At the r²SCAN level, a (010)-oriented surface of NiAl3 (C2/m, No. 12) (film 5.6 angstroms in thickness) (remark: doubtful: the average over energy may be far from the value at the Fermi level itself, and can even change the other way) shows a density of electronic states g(E) within roughly 0.2 eV on either side of the Fermi level of 0.526 states/eV per atom. At the r²SCAN level, LaPd2Sb2 (P4/nmm, No. 129) shows a lattice parameter a of 4.696 angstrom and a c-axis length of 10.42 angstrom. Experiment gives it a = 4.568, c = 10.266 Å (CaBe2Ge2 type, polycrystal, x-ray diffraction).